DFT results

Crystal  Symmetry  Case  Method  Remark  top zone-centre optical mode [1/cm]
TiCu₂Zn  P4/mmm, tetragonal  -  r2SCAN  without LO-TO splitting  254
LaRhZn  P6̄2m, hexagonal  -  SevenNet-0 (machine-learned potential)  without LO-TO splitting  161
Sn₃In₂Se₃Te₃  C2/m, monoclinic  -  MACE-MPA-0 (machine-learned potential)  without LO-TO splitting  127
C₆H₁₅N₃O₇  P2₁, monoclinic  P = 1.5 GPa  rVV10  without LO-TO splitting  3324
CdHgZn2Te4  Pm  -  PBEsol  without LO-TO splitting  180
NaCdBr3  R-3  -  r2SCAN  without LO-TO splitting  164
VPd₃  P6₃/mmc, hexagonal  -  SevenNet-0 (machine-learned potential)  without LO-TO splitting  210
W₃GaC₂  P6₃/mmc, hexagonal  -  HSE06  without LO-TO splitting  676